{"formula": "Fe2Zn5", "sg": "P4/mbm", "xc": "revTPSS", "cell volume per atom [Å³/atom]": 13.1}
{"formula": "(10-10) hexagonal Y3SiN2 surface", "sg": "P63/mmc", "xc": "DFT (LDA)", "E_vac − E_F [eV]": 2.86}
{"formula": "Hf2Ge", "sg": "P-62m", "xc": "DFT (r2SCAN)", "energy cost of the most favourable interchange of two atoms of different species [eV]": 4.44}
{"formula": "triclinic Ca7Ag(O2)8", "sg": "P1", "xc": "r²SCAN0", "ΔE_f [eV atom⁻¹]": -1.81}
{"formula": "rhombohedral La4Mg3In", "sg": "R-3m", "xc": "r²SCAN+rVV10", "rigidity modulus [GPa]": 22, "E [GPa]": 55}
{"formula": "(21-30) hexagonal Zr5CuBi3 surface", "sg": "P63/mcm", "xc": "DFT-PBEsol", "surface energy σ [J/m2]": 1.34}
{"formula": "tetragonal Sn5SbTe4", "sg": "I4/m", "xc": "r²SCAN+rVV10", "bulk modulus B [GPa]": 48}
{"formula": "(101) tetragonal ThNi2P2 surface", "sg": "P4/nmm", "case": "NSP calculation", "xc": "DFT (r2SCAN)", "surface energy σ [J/m2]": 1.40}
{"formula": "BaAgSF", "sg": "P4/nmm", "xc": "hybrid DFT (HSE06)", "calculated electronic band gap [eV]": 2.52}
{"formula": "cubic Rb2KInCl6", "sg": "Fm-3m", "xc": "r²SCAN+rVV10", "net spin moment [μ_B/atom]": 0.00}
{"formula": "tetragonal NbXe8I7F56", "sg": "I4", "xc": "r²SCAN+rVV10", "crystal density [g/cm3]": 4.26, "formation energy with respect to competing phases [meV atom⁻¹]": 13, "energy of cohesion [eV atom⁻¹]": 2.44}
{"formula": "cubic Hf7WO16", "sg": "Fm-3m", "xc": "r²SCAN0", "maximum local magnetic moment [μB]": 1.11, "magnetization [T]": 0.00, "ferromagnetic stabilization energy relative to the lowest competing magnetic order [meV per magnetic atom]": -2}